DFT results

We ran PBEsol on Ru2Ta (P63/mmc) and found that its bulk modulus B0 is 283 GPa.
When InGa2AlSb4 (P-42m) is calculated with PBEsol, the bulk modulus B0 is 49 GPa.
We ran PBEsol on Fe3CrZr2 (R-3m) (remark: not the ground state) and found that its bulk modulus B0 is 193 GPa.
We ran PET-OMAD-S (machine-learned potential) on TaPtGa (F-43m) and found that its bulk modulus B0 is 183 GPa.